Computed values

Formula	Case	Theory	Remark	Result
the reaction Ir(CH2CHCHCH2)(Cp)* → Ir(cyclo[CCHCHCHCH])(CH2CHCHCH2)* + H* on Ir(211) precovered with 7.7 CO per nm²	1.82 nm² cell	harmonic transition-state theory on RPBE//rev-vdW-DF2	may be too fast, as any rise to the separated fragments isn't counted; the reactant is unbound in this method, so this means little	log10 of the forward rate constant in s⁻¹ (200 °C) 0.9; log10 of the forward rate constant in s⁻¹ (300 °C) 3.0; log10 of the forward rate constant in s⁻¹ (400 °C) 4.5
bond scission in adsorbed CH3CH2CH2CH2 yielding CH3CH2CH2CH* + H* on the Si/Ti-terminated (131) plane of the C54 polymorph of TiSi2 (Miller indices for a < b < c)	-	RPBE//rev-vdW-DF2	-	activation barrier from the adsorbed reactant 0.85 eV